According to SevenNet-l3i5 (machine-learned potential), In$_{2}$AlGaN$_{4}$ (P3m1, #156) (+1.6% uniaxial strain along [11-20]) has an energy relative to the unstrained cell of 1.908 meV/atom and a uniaxial stress, positive in tension of 2.800 GPa.

At the AM05 level, ordered Sn$_{0.5}$Ge$_{0.5}$Te (P4/mmm, #123) (+3% biaxial strain in the (001) plane, other dimensions held) shows an energy relative to the unstrained cell of 21.17 meV/atom and a mean in-plane stress, positive in tension of 3.616 GPa.

According to LDA, zinc tin nitride (R3m, #160) (-2% biaxial strain in the (0001) plane) has an energy relative to the unstrained cell of 12.04 meV/atom and a mean in-plane stress, positive in tension of -7.456 GPa.

At the PET-OMat-S (machine-learned potential) level, MgB2ZrO6 (R-3) (-2.25% biaxial strain in the (0001) plane, other dimensions held) shows an energy relative to the unstrained cell of 13.27 meV/atom and a mean in-plane stress, positive in tension of -9.616 GPa.

According to PET-OMAD-S (machine-learned potential), ZrMo$_{5}$N$_{6}$ (C2/m, #12) (+0.8% biaxial strain in the (001) plane) has an energy relative to the unstrained cell of 2.195 meV/atom and a mean in-plane stress, positive in tension of 4.226 GPa.

At the LDA level, CsSnI$_{2}$Br (P4/mmm, #123) (+2.4% biaxial strain in the (001) plane, other dimensions held) (remark: doubtful) shows an energy relative to the unstrained cell of 7.766 meV/atom.

At the PET-OMAD-S (machine-learned potential) level, zinc silicon nitride (P3m1, #156) (+2.4% biaxial strain in the (0001) plane) shows an energy relative to the unstrained cell of 15.63 meV/atom and a mean in-plane stress, positive in tension of 9.765 GPa.

According to PET-MAD-S 1.6 (machine-learned potential), HfMo2N3 (P-6m2) (+2.4% biaxial strain in the (0001) plane, other dimensions held) has an energy relative to the unstrained cell of 21.77 meV/atom and a mean in-plane stress, positive in tension of 13.07 GPa.

According to TPSS, SiC$_{3}$ (P$\bar{4}$m2, #115) (+1.5% biaxial strain in the (001) plane) has an energy relative to the unstrained cell of 6.356 meV/atom and a mean in-plane stress, positive in tension of 8.344 GPa.

According to Tersoff (force field), wurtzite SiGe (P63mc) (-2% uniaxial strain along [1-100]) has an energy relative to the unstrained cell of 3.899 meV/atom and a uniaxial stress, positive in tension of -2.918 GPa.

According to PBE+D3(BJ), Sb$_{2}$STe$_{2}$ (R3m, #160) (+1% biaxial strain in the (0001) plane) has an energy relative to the unstrained cell of 1.372 meV/atom and a mean in-plane stress, positive in tension of 0.776 GPa.

According to revPBE, a freestanding sheet of TiSSe (+2.4% uniaxial strain in its plane, at right angles to a shortest lattice vector) has an energy relative to the unstrained cell of 4.138 meV/atom and a uniaxial stress, positive in tension of 1.519 N/m.

According to MACE-MPA-0 (machine-learned potential), zinc-blende beryllium sulfide (-1.5% uniaxial strain along [001]) has an energy relative to the unstrained cell of 1.104 meV/atom and a uniaxial stress, positive in tension of -1.617 GPa.

At the EAM (force field) level, MgAl (R-3m) (+0.5% uniaxial strain along [1-100]) shows an energy relative to the unstrained cell of 0.077 meV/atom and a uniaxial stress, positive in tension of 0.255 GPa.

According to MACE-MPA-0 (machine-learned potential), GeSi2N4 (Imma) (-2.4% biaxial strain in the (001) plane) has an energy relative to the unstrained cell of 19.84 meV/atom and a mean in-plane stress, positive in tension of -15.27 GPa.

According to PET-OMAD-S (machine-learned potential), anti-Ruddlesden-Popper Sr$_{4}$P$_{2}$O (+3% biaxial strain in the (001) plane) has an energy relative to the unstrained cell of 16.31 meV/atom and a mean in-plane stress, positive in tension of 3.191 GPa.

According to MACE-MPA-0 (machine-learned potential), Ba$_{2}$TiTaO$_{6}$ (P4/mmm, #123) (+2.4% biaxial strain in the (100) plane, other dimensions held) has an energy relative to the unstrained cell of 15.28 meV/atom and a mean in-plane stress, positive in tension of 6.979 GPa.

According to PBE, CsPbSnI$_{5}$ (Fmmm, #69) (+1% uniaxial strain along [010]) has an energy relative to the unstrained cell of 0.284 meV/atom and a uniaxial stress, positive in tension of 0.210 GPa.

According to MEAM (force field), hcp copper (+3% biaxial strain in the (11-20) plane, other dimensions held) has an energy relative to the unstrained cell of 19.45 meV/atom and a mean in-plane stress, positive in tension of 8.157 GPa.

According to PBEsol, RbLaTiO$_{4}$ (I4mm, #107) (-1.6% biaxial strain in the (100) plane) has an energy relative to the unstrained cell of 3.956 meV/atom and a mean in-plane stress, positive in tension of -2.305 GPa.

According to PBEsol, ordered Al$_{0.5}$Ga$_{1.5}$O$_{3}$ (R3, #146) (-1.6% biaxial strain in the (10-10) plane) has an energy relative to the unstrained cell of 6.383 meV/atom and a mean in-plane stress, positive in tension of -6.548 GPa.

At the CHGNet 0.3.0+D3(BJ) (machine-learned potential) level, TaNbO$_{5}$ (Pmm2, #25) (+3.38% shear strain between [100] and [001]) shows an energy relative to the unstrained cell of 1.831 meV/atom and a shear stress of 1.242 GPa.

According to SCAN, cubic lanthanum aluminate (-1.5% biaxial strain in the (110) plane) has an energy relative to the unstrained cell of 7.890 meV/atom and a mean in-plane stress, positive in tension of -7.650 GPa.

According to MACE-MPA-0 (machine-learned potential), TiSn3S4Te4 (C2/m) (+3.6% shear strain between [100] and [010]) has an energy relative to the unstrained cell of 1.523 meV/atom and a shear stress of 0.472 GPa.

According to GFN1-xTB (tight binding), Al$_{3}$P$_{2}$As (C222, #21) (+0.8% biaxial strain in the (001) plane) has an energy relative to the unstrained cell of 0.802 meV/atom and a mean in-plane stress, positive in tension of 0.747 GPa.

According to rigid-ion Morse (force field), Ba$_{2}$SrTi$_{3}$O$_{9}$ (Cmmm, #65) (-1.5% uniaxial strain along [001]) has an energy relative to the unstrained cell of 1.318 meV/atom and a uniaxial stress, positive in tension of -2.271 GPa.

At the LDA level, 1T-SnSe2 (P-3m1) (-1.5% biaxial strain in the (0001) plane) shows an energy relative to the unstrained cell of 4.208 meV/atom and a mean in-plane stress, positive in tension of -1.877 GPa.

At the EAM (force field) level, hcp silver (P6$_{3}$/mmc, #194) (-3% biaxial strain in the (0001) plane) shows an energy relative to the unstrained cell of 22.08 meV/atom and a mean in-plane stress, positive in tension of -7.457 GPa.

At the PBE level, stishovite (silica) (P4$_{2}$/mnm, #136) (+1.2% uniaxial strain along [110]) shows an energy relative to the unstrained cell of 1.613 meV/atom and a uniaxial stress, positive in tension of 5.784 GPa.

According to PBEsol, KLiNb$_{2}$Se$_{4}$ (P$\bar{3}$m1, #164) (+1% uniaxial strain along [11-20]) has an energy relative to the unstrained cell of 0.713 meV/atom and a uniaxial stress, positive in tension of 1.149 GPa.

At the PBEsol level, CdZnGa$_{4}$O$_{8}$ (F$\bar{4}$3m, #216) (+3% uniaxial strain along [001]) shows an energy relative to the unstrained cell of 3.044 meV/atom and a uniaxial stress, positive in tension of 3.381 GPa.

At the GFN1-xTB (tight binding) level, ordered Ge$_{0.25}$Si$_{0.75}$ (P3m1, #156) (+2% biaxial strain in the (10-10) plane, other dimensions held) shows an energy relative to the unstrained cell of 10.12 meV/atom and a mean in-plane stress, positive in tension of 3.365 GPa.